With HSE06-D3//r2SCAN+rVV10, we obtain for SiH3(NMe2) adsorbed on amorphous SiO2 with 4.1 Si-CH3 per nm² (molecularly adsorbed at 0.69 per nm²) (remark: not checked against measurements; one small patch, and a learned potential made the glass) an adsorption energy (negative if bound) of -0.63 eV.